DFT results

We ran r2SCAN on cubic double perovskite NiIrSr2O6 and found that its atomic volume is 12.1 Å3/atom.